DFT results

| Crystal | Space group | Case | Functional | Result |
|---|---|---|---|---|
| scandium zinc tin oxide (Sc$_2$ZnSnO$_6$) | R3 | [0001] axis strained uniaxially by -1% | GW (G0W0@r²SCAN) | calculated direct gap E$_g$,dir 5.142 eV |
| In$_2$SiS | R$\bar{3}$m | - | DFT-LDA | atomic volume 20.9 Å³ per atom |
| Y2NiCu | Amm2 | on the lattice of La2NiCu | r2SCAN meta-GGA | DOS within ~0.2 eV of E$_F$ 0.769 states/eV per atom; mean carrier speed at the Fermi energy 3.668 10⁵ m/s; intraband plasma frequency ω$_p$ (isotropic average) 3.503 eV; ρ$_{0λ}$ averaged over transport directions 16.95 10⁻¹⁶ Ω m² |
| calcium indium vanadium fluoride (CaInVF$_6$) | P312 | [0001] axis strained uniaxially by -1.5% | PET-OMat-S (machine-learned potential) | lowest ω$_{opt}$(Γ) (< 0 if imaginary) 59.83 1/cm |
| Co-Cu-Pd compound Co$_9$CuPd$_2$ | Immm | - | GGA-PBEsol | Co$_3$Pd–Co$_3$Cu mixing energy (I4/mmm endmembers as reference) 1.316 meV per atom; Hill-averaged Poisson ratio 0.305; speed of sound (longitudinal, polycrystalline) 5.994 km/s; polycrystalline shear wave velocity 3.175 km/s; Debye temperature derived from elastic moduli 471.1 K |
| Hg6ZnS2Se5 | R3m | - | GGA-PBEsol | lowest ω$_{opt}$(Γ) (< 0 if imaginary) 14.50 1/cm |
| CuSi | Immm | at 10 GPa | GAM | atomic volume 12.7 Å³ per atom |
| Al$_2$Si$_2$O$_7$ | C2/m | - | r²SCAN+D4 | atomic volume 9.7 Å³ per atom |